Calculated properties

a (100)-oriented Ta₃W₂Mo surface in P2/m (d_slab = 11.2 Å) was studied in vdW-DF3-opt2, where its work function φ equals 4.14 eV.
a (111)-oriented Sr₂Ca₆Ir surface in Fm3̄m (d_slab = 19.5 Å) was studied in PBEsol, where its work function φ equals 2.75 eV.
a (101)-oriented CaRhBi₂ surface in P4/nmm (d_slab = 8.2 Å) was studied in r²SCAN, where its work function φ equals 4.04 eV.
a (101̄0)-oriented Nb₂V₃Al surface in P6₃/mmc (d_slab = 12.7 Å) was studied in SG4, where its work function φ equals 3.99 eV.
An atomically thin sheet of Hf₂TaSe₆ was studied in vdW-DF-cx, where its work function φ equals 4.96 eV.
Within r²SCAN, a (101̄0)-oriented MgRh₃In₂ surface in P3̄m1 (d_slab = 3.9 Å) is found to have a work function φ of 4.52 eV.
a (001)-oriented W₃Cr₂ surface in P4/mmm (d_slab = 7.6 Å) was studied in HSEsol, where its work function φ equals 4.44 eV.
The (100) surface of Mg3Hf2TaN6 in C2/m (13.3 Å film) was studied in PBEsol, where its work function φ equals 2.44 eV.